First-principles data

gaseous Dy(C5H5)2Cl in the saturated vapor over solid Dy(C5H5)2Cl (chain structure, space group P212121, 4 formula units per primitive cell) was studied in rev-vdW-DF2 (remark: this method missed its lab check on differences between like compounds; melting and decomposition are ignored; this method overstates metal-organics' vapor pressures, on average over tenfold; a very soft mode may overstate the entropy and pressure; this functional's sublimation energies depend on the pseudopotentials), where its vapor mole fraction yi at P_sat = 1 Torr equals 0.00011. gaseous InC7H16N in the saturated vapor over solid In2(C5H10N)2(Me)4 (C5H10N has SMILES [NH-]C1CCCC1) (molecular crystal, space group P21, hypothetical packing copied from the Al analogue) was studied in PBE0-D4//rev-vdW-DF2 (remark: the same calculation in rev-vdW-DF2 missed its lab check on differences between like compounds; melting and decomposition are ignored; this method overstates metal-organics' vapor pressures, on average over tenfold; the real compound may be bridged, and far less volatile), where its vapor mole fraction yi at P_sat = 1 Torr equals 2.8e-09. Within rev-vdW-DF2, gaseous Zr2(C6H15NSi)2(NMe2)4 in the saturated vapor over solid Zr2(C6H15NSi)2(NMe2)4 (C6H15NSi has SMILES CC[Si]([N-2])(CC)CC) (molecular crystal, space group P21/c, 2 formula units per primitive cell, hypothetical packing copied from the Ti analogue) (remark: this method missed its lab check on differences between like compounds; melting and decomposition are ignored; this method overstates metal-organics' vapor pressures, on average over tenfold; this functional's sublimation energies depend on the pseudopotentials) is found to have a vapor mole fraction yi at P_sat = 1 Torr of 1. Within rev-vdW-DF2, gaseous GaC12H26NO3 in the saturated vapor over solid Ga2(C11H23NO3)2(Me)2 (C11H23NO3 has SMILES COCCN(CC(C)(C)[O-])CC(C)(C)[O-]) (molecular crystal, P1̄, Z = 1 per primitive cell, hypothetical packing taken from the Al analogue) (remark: this method missed its lab check on differences between like compounds; melting and decomposition are ignored; this method overstates metal-organics' vapor pressures, on average over tenfold; this functional's sublimation energies depend on the pseudopotentials) is found to have a vapor mole fraction yi at P_sat = 1 Torr of 0.79.